DFT results

hexagonal Pb5V3O12 (P63/m) was studied in DFT (r2SCAN), where its energy of formation equals -2.00 eV per atom.
monoclinic ZrMoO5 (C2/c) was studied in hybrid DFT (HSE06), where its energy of formation equals -2.57 eV per atom.
cubic OsGa (Pm-3m) was studied in DFT (r2SCAN), where its energy of formation equals 0.08 eV per atom.
Within DFT (r2SCAN), cubic Ni7Ga (Fm-3m) is found to have an energy of formation of -0.12 eV per atom.